First-principles data

According to r2SCAN meta-GGA, Ti6Pd5Sn (space group Cmmm) has a resistivity times mean free path along worst axis of 14.0 ×10⁻¹⁶ Ω m².
According to r²SCAN+U shifted to the HSE06 gap, Ba2Fe2AlF11 (space group P32) has a refractive index at 589 nm (across c) of 1.54 and a refractive index at 589 nm (along c) of 1.53.